Calculations on a-C:H (36% H) containing one added Mo atom (defect charge +1, E_F at mid-gap, mean over cells (lowest-energy site in each)) with DFT-r2SCAN (remark: not checked against measurements; the glass is a bond-switching model) yield a solution energy (against bulk Mo) of 3.33 eV and a solution energy (against a free Mo atom) of -2.28 eV.

Calculations on Sn on Ru's site in RuAl (Pm-3m) (rich limits set by the pure elements or spontaneous vacancies, ignoring other compounds) with RPBE on r2SCAN geometries (remark: not checked against measurements; may not be converged with the cell's size) yield a solution energy (Ru-rich, Sn from bulk Sn) of 1.24 eV and a solution energy (Al-rich, Sn from bulk Sn) of -0.02 eV.

With r2SCAN+rVV10 on r2SCAN geometries, we obtain for an extra Al atom in amorphous SiO2 of ordinary density, built by bond switching (charge +2, Fermi level at mid-gap, mean over cells' lowest sites) (remark: not checked against measurements; the glass is a bond-switching model) a solution energy (against bulk Al) of 2.41 eV and a solution energy (against a free Al atom) of -1.32 eV.

Calculations on the bound C–vacancy pair, with the vacancy on the Si site, in cubic CoSi (cobalt monosilicide) (#198) (C with 7 Co neighbors, incl. vacancy formation, μ_C from diamond, μ_Si from pure Si) with RPBE on rescaled r2SCAN geometries (remark: not checked against measurements) yield a solution energy (without zero-point energy) of 3.79 eV.

Calculations on one Kr atom in SiOCN glass (H atomic fraction 11%, model stoichiometry Si40O40N18C10H14) (site of lowest insertion energy in one supercell, nearest atom of the unperturbed glass 2.85 Å from its center, tightest contact Kr–H 2.85 Å) with r2SCAN+rVV10 (remark: not checked against measurements; the glass is a bond-switching model) yield a solution energy (from the free gas, negative if bound) of -0.28 eV and a zero-point correction to the solution energy of 0.01 eV.

Calculations on Na on Al's site in TiAl3 (I4/mmm) (the lowest of the inequivalent sites, rich limits set by the pure elements or spontaneous vacancies, ignoring other compounds) with PBEsol on r2SCAN geometries (remark: not checked against measurements) yield a solution energy (Ti-rich, Na from bulk Na) of 2.09 eV and a solution energy (Al-rich, Na from bulk Na) of 2.63 eV.

Calculations on amorphous Si3N4 with one added Rb atom (defect charge +1, E_F at mid-gap, mean over cells (lowest-energy site in each)) with DD-PBE0 on r2SCAN geometries (remark: not checked against measurements; a learned potential made the glass; the guest binds to a flaw of the glass in some cells; the glass settled further in some cells) yield a solution energy (against a free Rb atom) of -0.76 eV.

With r2SCAN+rVV10, we obtain for one NH3 molecule in H12Si108 model of a-Si:H with 10% H (site of lowest insertion energy in one supercell, nearest atom of the unperturbed glass 2.37 Å from its center, tightest contact N–Si 2.13 Å) (remark: not checked against measurements; a learned potential made the glass) a solution energy (from the free gas, negative if bound) of -0.15 eV and a zero-point correction to the solution energy of 0.10 eV.

Calculations on one N2 molecule in Si28B6P4O75 model of BPSG with three B and two P for every 14 Si (site of lowest insertion energy in one supercell, nearest atom of the unperturbed glass 2.82 Å from its center, tightest contact N–O 2.91 Å) with r2SCAN on r2SCAN+rVV10 geometries (remark: not checked against measurements; the glass is a bond-switching model) yield a solution energy (from the free gas, negative if bound) of 0.05 eV.

With RPBE on r2SCAN geometries, we obtain for amorphous Ti42Si8N50 with one added Al atom (initially placed in the largest voids and relaxed, averaged over sites) (remark: not checked against measurements; a learned potential made the glass) a solution energy (against bulk Al) of -0.08 eV.

With PBEsol on rescaled r2SCAN geometries, we obtain for interstitial P in Rh (Fm-3m) (most stable site, P next to 6 Rh, P taken from P2 gas) (remark: not checked against measurements) a solution energy (without zero-point energy) of -0.15 eV and a solution energy (with zero-point energy from r2SCAN) of -0.08 eV.

With r2SCAN+rVV10 on rescaled r2SCAN geometries, we obtain for the bound H–vacancy pair, with the vacancy on the Sc site, in cubic ScAl (#221) (H with 2 Al and 3 Sc neighbors, including Sc vacancy formation, chemical potentials from gaseous H2 for H and the pure element for Sc) (remark: not checked against measurements) a solution energy (without zero-point energy) of 1.42 eV and a solution energy (with zero-point energy from r2SCAN) of 1.45 eV.

With HSE06 on r2SCAN geometries, we obtain for amorphous La2O3 with one added Al atom (defect charge +3, E_F at mid-gap, mean over cells (lowest-energy site in each)) (remark: not checked against measurements; a learned potential made the glass; the glass settled further in some cells) a solution energy (against a free Al atom) of -9.15 eV.

Calculations on an extra In atom in fluorosilicate glass (SiOF) with 7% F (charge 0, mean over cells' lowest sites) with PBEsol on r2SCAN geometries (remark: not checked against measurements; the glass is a bond-switching model) yield a solution energy (against bulk In) of 2.53 eV and a solution energy (against a free In atom) of -0.19 eV.

Calculations on a Pt interstitial in cubic TaC (tantalum carbide) (#225) with RPBE on r2SCAN geometries (remark: not checked against measurements; it pushes an atom of C off its site) yield a solution energy (against bulk Pt) of 8.43 eV.

Calculations on a Ti interstitial in cubic ZrN (zirconium nitride) (#225) with PBEsol on r2SCAN geometries (remark: not checked against measurements) yield a solution energy (against bulk Ti) of 8.10 eV.